With PBE, we obtain for the +2%-strained Pd(100) surface at 540 K under an incident Pd flux of 100 ML/s an E_diff (terrace) of 0.750 eV and a step-descent barrier of 0.844 eV.

With PBE, we obtain for Rh/Rh(100) at 620 K and 0.1 ML/s an E_diff (terrace) of 0.912 eV and a step-descent barrier of 1.21 eV.

Calculations on Pd on Rh(100) (substrate temperature 410 K, deposition rate 0.5 ML/s) with PBE yield an E_diff (terrace) of 0.725 eV and a step-descent barrier of 0.814 eV.